Computed values

formula  symmetry  method  result  expt.
ordered TaW0.5Mo1.5  Cmmm, orthorhombic  DFT-r2SCAN  average QTAIM atomic volume of Ta 15.2 Å3; average QTAIM atomic volume of W 17.3 Å3; average QTAIM atomic volume of Mo 16.8 Å3  -
VSe2  Fmm2, orthorhombic  r2SCAN+rVV10  n(V 3d) per atom summed over filled states 3.8; barycentre of the filled part of the V 3d band referenced to the valence band edge Ev -2.12 eV; n(Se 4p) per atom summed over filled states 4.4; barycentre of the filled part of the Se 4p band referenced to the valence band edge Ev -2.97 eV  -
BaCrTeO6  C2  DFT-HSE06  computed minimum direct energy gap 2.89 eV; computed band gap including spin-orbit coupling 2.89 eV  -
Rb2FeF5  Pnma, orthorhombic  r2SCAN+U  mean-field transition temperature TMF 125 K; Curie-Weiss temperature θCW -128 K; magnon band width 13 meV; maximum spin-wave velocity 5.6 km s⁻¹; minimum magnon velocity v_min 0.46 km s⁻¹  Curie-Weiss temperature -125 K (magnetic susceptibility)
K2Mn3(HPO3)4  R-3m, rhombohedral  r2SCAN+U  B0 72 GPa  -
Sc4CuAl12  Im-3m, cubic  DFT-r2SCAN  Drude plasma frequency 3.46 eV; square root of the mean-square Fermi velocity 4.97 ×10⁵ m/s; figure of merit ρ0λ 22.1 ×10⁻¹⁶ Ω m²  -
Pt9AgGa2  P4/mmm, tetragonal  DFT-r2SCAN  Vzz at the Ga nucleus -0.69 ×10²¹ V/m²; asymmetry parameter of the electric field gradient at Ga 0.00; abs(CQ) for Ga 2.87 MHz; Ga NQR frequency ν_NQR (highest line) 1.44 MHz  -
1T-CrTe2  -  r2SCAN+rVV10  DOS at the Fermi level 0.43 per eV per atom  -
Sr3In2Ga4  C2/m  DFT-r2SCAN  V/N 28 A^3/atom  -
Mn5(TeO3)4Cl2  P2_1/c, monoclinic  r2SCAN+U+rVV10  mh* (∥ b) 4.6 m0; hole effective mass along a direction 3° from [10−1] 25 m0  -
Na4ZnP2  R-3m, rhombohedral  r2SCAN+rVV10  minimum zinc–phosphorus bond distance d_min 2.19 Å; minimum sodium–phosphorus bond distance d_min 2.88 Å  -
Cs2Rb2P2O7  C2/m, monoclinic  DFT-HSE06  computed band gap Eg 6.2 eV  -